Al2InP3 (P3m1, #156) by PBEsol => volume 22.0 Å³ per atom
ordered Ti0.5Zr0.5N (P4/mmm, #123), pressurized to 4 GPa by PET-MAD-S 1.6 (machine-learned potential) => volume 10.8 Å³ per atom